Computed values

HSE06 ΔSCF on r²SCAN+rVV10 geometries predicts that a surface Mg atom (bonded to 4 O, and to 2 F of the adsorbate; 0.2 Å above the adsorbate-free surface's top heavy atom) beside reacted F2 (split into 2 × F (on Mg)) on bare MgO(100) (coverage 0.71 per nm²) (remark: its lab check passed, but had no case like this; other products may be lower) has a core-level Mg 2p3/2 binding-energy shift (relative to the substrate's own line) of 1.06 eV.